Calculated properties

Calculations on the reaction HBr(g) → Br(surface) + 1/2 H2(g) on initially bare Si(111), with adatoms and rest atoms (2×2), after adsorbing 10.4 Br per nm² (1.53 nm² cell) with RPBE//r2SCAN+rVV10 (remark: r2SCAN+rVV10 missed its lab check on metals; a rebuilt layer, which a real surface needn't reach) yield an average reaction energy from zero to this coverage of -1.00 eV.
Calculations on the reaction O(surface) + 2 HBr(g) → 2 Br(surface) + H2O(g) on initially bare bixbyite Y2O3(111) surface after replacement of 0.5 O/nm² with Br (2 Br per O replaced) (1.94 nm^2 surface supercell) with rev-vdW-DF2//r2SCAN+rVV10 (remark: not checked against measurements) yield an average reaction energy from zero to this coverage of -3.60 eV.
Calculations on the reaction HF(g) → HF(surface, split or whole) on pristine 4H-SiC(11-20) slab after HF adsorption at 3.7 per nm² (1.07 nm^2 surface supercell) with rev-vdW-DF2//r2SCAN+rVV10 (remark: r2SCAN+rVV10 missed its lab check on metals) yield an average reaction energy from zero to this coverage of -3.83 eV and an avg. reaction energy, initial coverage 0.9 nm⁻², final coverage as stated of -3.88 eV.
Calculations on the reaction HBr(g) → HBr(surface, split or whole) on SrO-terminated (001) surface of tetragonal SrTiO3, bare before adsorbing 9.9 HBr per nm² (1.21 nm^2 surface supercell) with r2SCAN+rVV10 (remark: not checked against measurements; a lower structure may exist; a rebuilt layer, which a real surface needn't reach) yield an average reaction energy from zero to this coverage of -1.86 eV and an avg. reaction energy, initial coverage 7.4 nm⁻², final coverage as stated of -1.32 eV.
Calculations on the reaction 1/2 H2(g) → H(surface) on H/ZrN(100) with 28.6 H atoms nm⁻² adsorbed on the originally clean surface (0.84 nm^2 surface supercell) with r2SCAN+rVV10 (remark: not checked against measurements; a rebuilt layer, which a real surface needn't reach) yield an average reaction energy from zero to this coverage of -0.10 eV and an avg. reaction energy, initial coverage 19.1 nm⁻², final coverage as stated of -0.11 eV.
Calculations on the reaction 1/2 H2(g) → H(surface) on clean Mo(100) surface after uptake of 15.2 H atoms/nm² (0.79 nm^2 surface supercell) with r2SCAN+rVV10 (remark: this method missed its lab check; r2SCAN+rVV10's magnetism here may be an artefact) yield an average reaction energy from zero to this coverage of -0.70 eV and an avg. reaction energy, initial coverage 10.1 nm⁻², final coverage as stated of -0.68 eV.
With RPBE//r2SCAN+rVV10, we obtain for the reaction O(surface) + 1/2 S2(g) → S(surface) + 1/2 O2(g) on initially bare rutile GeO2(110), after replacing 5.6 O per nm² by S (1.07 nm^2 surface supercell) (remark: not checked against measurements; a rebuilt layer, which a real surface needn't reach; sensitive to the slab's thickness) an average reaction energy from zero to this coverage of 1.61 eV.
With r2SCAN+rVV10, we obtain for the reaction OH(surface) + 1/2 F2(g) → F(surface) + 1/2 O2(g) + 1/2 H2(g) on one-OH-one-H-per-dimer Ge(100)-(2×1) with all OH on the same side of the row, after 0.8 nm⁻² of the OH is displaced by F (1.28 nm^2 surface supercell) (remark: this method missed its lab check on metals) an average reaction energy from zero to this coverage of -0.62 eV.
With r2SCAN+rVV10, we obtain for the reaction O(g) → O(surface) on clean Nb(110) surface after uptake of 19.6 O atoms/nm² (0.92 nm^2 surface supercell) (remark: this method missed its lab check; a rebuilt layer, which a real surface needn't reach) an average reaction energy from zero to this coverage of -7.67 eV.
Calculations on the reaction HCl(g) → Cl(surface) + 1/2 H2(g) on initially bare AlN(10-10), after adsorbing 13.0 Cl per nm² (0.93 nm² cell) with HSE06//r2SCAN+rVV10 (remark: not checked against measurements; a rebuilt layer, which a real surface needn't reach) yield an average reaction energy from zero to this coverage of -0.19 eV.
Calculations on the reaction HBr(g) → HBr(surface, split or whole) on surface obtained by adsorbing 0.9 HBr per nm² on bare a-Al2O3 (1.11 nm^2 surface supercell) with RPBE//r2SCAN+rVV10 (remark: not checked against measurements; a rebuilt layer, which a real surface needn't reach; one patch of a glass that a learned potential made) yield an average reaction energy from zero to this coverage of -2.04 eV.
With RPBE//r2SCAN+rVV10, we obtain for the reaction 1/2 H2(g) → H(surface) on clean Rh(100) surface after uptake of 7.0 H atoms/nm² (1.15 nm^2 surface supercell) (remark: r2SCAN+rVV10 missed its lab check) an average reaction energy from zero to this coverage of -0.36 eV and an avg. reaction energy, initial coverage 3.5 nm⁻², final coverage as stated of -0.35 eV.